Simulation summary

interstitial C at the asymmetric 64° grain boundary (8 -9 1 12)/(3 2 -5 -18) in hcp Ru (site ranked 3 of 106 from the most stable by a learned potential, 0.8 solute atoms per nm²) was studied in PBEsol (remark: not checked against measurements), where its segregation energy E_seg, referenced to the lowest-energy site in bulk Ru (negative means segregation is favorable) equals -1.62 eV.